| Compound | Case | Functional | Remark | Result |
|---|---|---|---|---|
| substitutional S on the N site at the TiN(111)/GaN(101̄0) interface | 3.03×10¹⁴ atoms/cm² | DFT (r2SCAN) | the contact is strongly strained; a lone dopant may differ; an idealized interface; this method failed its lab check on Si and Ge | energy relative to the main interface site (in place of N, in the interior of GaN) 2.42 eV; energy relative to the main interface site (in place of N, in the sixth atomic layer of GaN) 2.08 eV; energy relative to the main interface site (in place of N, in the third atomic layer of GaN) 0.85 eV; energy relative to the main interface site (in place of N, in the first atomic layer of GaN) 0.00 eV; energy relative to the main interface site (in place of N, in the first atomic layer of TiN) 0.29 eV; energy relative to the main interface site (in place of N, in the third atomic layer of TiN) 0.29 eV |
| W3Tl on amorphous HfO2 | - | DFT (r2SCAN) | a learned potential made the glass | work function of the parted electrode 4.211 eV; unrelaxed work of separation 0.892 J/m² |
| film of P6̄m2 TaN(101̄0) on P4̄m2 InGaSb₂(100) [zincblende (110)] | - | r²SCAN+rVV10 | this method failed a lab check: work of separation | work of separation 0.53 J/m² |
| F-43m CdS(100) on Cmcm Sr3Sn2O7(100) | - | r²SCAN+rVV10 | - | work of separation 0.93 J/m²; shortest distance across 2.20 Å; interface dipole 1.64 eV |